compound; space group; method; calculated minimum direct band gap [eV]
Be2Zn3S3Se2; R3m; r2SCAN+D3(BJ); 2.736